ScAu4 (I4/m) by GGA-PBEsol => density of states within about 0.2 eV of the Fermi energy 0.274 states/eV per atom